{"compound": "Hf2PdCu3", "space_group": "P4mm", "method": "r2SCAN+D3(BJ)+SOC", "formation enthalpy [eV/atom]": -0.33}
{"compound": "monoclinic YSbO4", "space_group": "P21/c, monoclinic", "method": "MACE-MPA-0 (machine-learned potential)", "formation enthalpy [eV/atom]": -2.52}
{"compound": "L11 PdPt", "method": "r²SCAN", "formation enthalpy [eV/atom]": -0.04}
{"compound": "tetragonal HgAg2GeS4", "space_group": "I-42m, tetragonal", "method": "MS2", "formation enthalpy [eV/atom]": -0.17}
{"compound": "Ag2B2TeS2Se", "space_group": "C2", "method": "TPSS", "formation enthalpy [eV/atom]": -0.06}
{"compound": "orthorhombic GaB3N2P2", "space_group": "Imm2, orthorhombic", "method": "r2SCAN+D4", "remark": "doubtful: it includes the strain energy of another functional's geometry", "formation enthalpy [eV/atom]": -0.18}
{"compound": "hexagonal ordered Ba0.5Sr0.5As", "space_group": "P-6m2, hexagonal", "method": "GGA-PBEsol", "formation enthalpy [eV/atom]": -1.06}
{"compound": "triclinic PbIn2CaI3Br3", "space_group": "P1, triclinic", "method": "HSE", "formation enthalpy [eV/atom]": -1.15}
{"compound": "Cs2CdSnBr6", "space_group": "Fm-3m", "method": "MS2", "remark": "doubtful: it includes the strain energy of another functional's geometry", "formation enthalpy [eV/atom]": -1.37}
{"compound": "NaCl-type boron monoarsenide", "method": "LDA", "formation enthalpy [eV/atom]": 0.83}
{"compound": "tetragonal HgCuAgGeSe4", "space_group": "I-4, tetragonal", "method": "BEEF-vdW", "formation enthalpy [eV/atom]": -0.19}
{"compound": "Ti6In2P", "space_group": "P-62m", "method": "MS2", "remark": "doubtful: it includes the strain energy of another functional's geometry", "formation enthalpy [eV/atom]": -0.50}
{"compound": "monoclinic Sn6SiGe5", "space_group": "Cm, monoclinic", "method": "MACE-MPA-0 (machine-learned potential)", "formation enthalpy [eV/atom]": 0.06}
{"compound": "rhombohedral Cs3TeO3F3", "space_group": "R3, rhombohedral", "method": "GGA-PBEsol", "formation enthalpy [eV/atom]": -2.01}
{"compound": "HfPtSe2Te2", "space_group": "Pm", "method": "HSE06+D3(BJ)", "formation enthalpy [eV/atom]": -0.78}
{"compound": "tetragonal YGe2TaO8", "space_group": "I-4m2, tetragonal", "method": "RPA@r2SCAN", "formation enthalpy [eV/atom]": -2.61}
{"compound": "orthorhombic barium trisulfide", "space_group": "Aea2, orthorhombic", "method": "HSE", "formation enthalpy [eV/atom]": -1.19}
{"compound": "hexagonal CuHg", "space_group": "P-6m2, hexagonal", "method": "HSE", "remark": "doubtful: it includes the strain energy of another functional's geometry", "formation enthalpy [eV/atom]": 0.15}
{"compound": "SiGe3", "space_group": "Cmcm", "method": "GGA-PBEsol", "formation enthalpy [eV/atom]": 0.01}
{"compound": "trigonal Ag2PbSe2", "space_group": "P-3m1, trigonal", "method": "PET-MAD-S 1.6 (machine-learned potential)", "formation enthalpy [eV/atom]": -0.34}
{"compound": "monoclinic yttrium orthoniobate", "space_group": "C2/m, monoclinic", "method": "LDA", "remark": "doubtful: it includes the strain energy of another functional's geometry", "formation enthalpy [eV/atom]": -3.48}
{"compound": "rhombohedral ordered Zn0.8Hg0.2S", "space_group": "R3m, rhombohedral", "method": "revTPSS", "remark": "doubtful: it includes the strain energy of another functional's geometry", "formation enthalpy [eV/atom]": -0.58}
{"compound": "orthorhombic CsPH2", "space_group": "Imm2, orthorhombic", "method": "r²SCAN", "formation enthalpy [eV/atom]": -0.37}
{"compound": "cubic ordered MgZn0.25Cd0.75Ga", "space_group": "P-43m, cubic", "method": "MS-PBEl", "formation enthalpy [eV/atom]": -0.02}
{"compound": "rhombohedral Ga2CuSc", "space_group": "R-3m, rhombohedral", "method": "MS2", "remark": "doubtful: it includes the strain energy of another functional's geometry", "formation enthalpy [eV/atom]": -0.43}
{"compound": "trigonal ordered MoS0.5Te1.5", "space_group": "P-3m1, trigonal", "method": "rVV10", "formation enthalpy [eV/atom]": -0.32}
{"compound": "Sr2Ga3Al", "space_group": "Cm", "method": "r2SCAN+SOC", "formation enthalpy [eV/atom]": -0.50}
{"compound": "monoclinic ordered Ti2Mo0.5W0.5Al3", "space_group": "C2/m, monoclinic", "method": "r²SCAN", "formation enthalpy [eV/atom]": -0.36}
{"compound": "tetragonal RuTa2", "space_group": "I4/mmm, tetragonal", "method": "MS0", "formation enthalpy [eV/atom]": -0.31}
{"compound": "tetragonal Al3CaSr2", "space_group": "P4/mmm, tetragonal", "method": "GGA-PBEsol", "formation enthalpy [eV/atom]": -0.13}
{"compound": "Sr4Ir4TlCdSi2", "space_group": "I4mm", "method": "r²SCAN", "formation enthalpy [eV/atom]": -0.51}
{"compound": "Li2ClBr", "space_group": "I-42d", "method": "GGA-PBEsol", "formation enthalpy [eV/atom]": -1.76}